Computed values

monoclinic zirconia (#14), osmium replacing zirconium, charge +2, spin 1, about C1 symmetry, nucleus: Zr with 7 O at 2.04 to 2.27 Å, 3.46 Å from the atom with the most spin by PBEsol on HSE06 geometries (remark: hardly checked against measurements for such a metal; the isotropic part is numerically unsure by about 3 MHz; the isotropic part lacks core polarization) -> a$_{iso}$(⁹¹Zr) -7.15 MHz
ordered Hf$_{0.5}$Zr$_{0.5}$O$_2$ (#7), complex formed by lanthanum replacing zirconium and nitrogen replacing oxygen, polar orthorhombic phase, Hf and Zr in alternate (001) planes, charge +1, spin 1/2, on the O site with 2 Hf and 2 Zr at a mean 2.19 Å, about C1 symmetry, nucleus: Zr with 6 O at 1.97 to 2.25 Å and 1 N at 2.17 Å, 2.17 Å from the atom with the most spin by PBEsol on HSE06 geometries (remark: the isotropic part is numerically unsure by about 3 MHz; the isotropic part lacks core polarization) -> a$_{iso}$(⁹¹Zr) 5.28 MHz